First-principles data

At the r²SCAN+rVV10 level, the Co(Mo) defect in 2H-molybdenum ditelluride in P6₃/mmc shows a nearest-neighbour distance d_NN of Co (neighbour: Te), charge -2 of 2.56 Å and an off-center displacement of Co (charge state -2) of 0.03 Å.